{"formula": "MgFe(CO3)2", "sg": "P-1", "xc": "r²SCAN+U", "elastic constant (C11) [GPa]": 267, "elastic constant (C12) [GPa]": 87.7, "elastic constant (C13) [GPa]": 71.4, "elastic constant (C22) [GPa]": 250, "elastic constant (C23) [GPa]": 72.5, "elastic constant (C33) [GPa]": 151}
{"formula": "Sc3RhIn3Sn2", "sg": "P-62m", "xc": "r2SCAN", "formation energy [eV per atom]": -0.6}